amorphous SiO2 with 4.1 OH per nm², reaction O-H* + Mo(NtBu)2(NMe2)2 → O-Mo(NtBu)2(NMe2)* + HNMe2 (Mo(NtBu)2(NMe2)2 = bis(tert-butylimido)bis(dimethylamido)molybdenum) at a full inhibitor layer of bis(dimethylamino)dimethylsilane (bound by SiMe2(NMe2)2 + H* → SiC4H12N* + C2H7N; 2.1 per nm²), less one molecule per cell,, 1.45 nm² cell, gas at 10 Pa by transition-state theory on rev-vdW-DF2//r2SCAN+rVV10 (remark: not checked against measurements; from a constrained structure, not a true saddle; one patch of a glass that a learned potential made; the reference layer relaxed to a lower form; the slab has a lower form; with estimated vibrations) => lg(r_net / s⁻¹) per site, competing pathways excluded, T = 150 °C -4.9, lg(r_net / s⁻¹) per site, competing pathways excluded, T = 250 °C -5.5, lg(r_net / s⁻¹) per site, competing pathways excluded, T = 350 °C -5.9
a-Si₃N₄ slab terminated by NH₂ (4.3 nm⁻²) and NH (4.3 nm⁻²), reaction N-H* + MoCp2H2 → N-MoH2(C5H5)* + CpH (MoCp2H2 = bis(cyclopentadienyl)dihydridomolybdenum) at a full inhibitor layer of acetylacetone (enol) (bound by Hacac + NH2* → C5H7O2* + NH3; 3.4 per nm²), 1.16 nm² surface unit cell, gas-phase pressure of 10 Pa by transition-state theory on HSE06-D3(BJ)//r2SCAN+rVV10 (remark: not checked against measurements; a structure isn't fully relaxed; from a constrained structure, not a true saddle; its edge-sharing tetrahedra may be unusually reactive; one patch of a glass that a learned potential made; the final products' energy is unknown; the slab has a lower form; with estimated vibrations) => lg(r_net / s⁻¹) per site, competing pathways excluded, T = 150 °C -88.7, lg(r_net / s⁻¹) per site, competing pathways excluded, T = 250 °C -72.1, lg(r_net / s⁻¹) per site, competing pathways excluded, T = 350 °C -60.7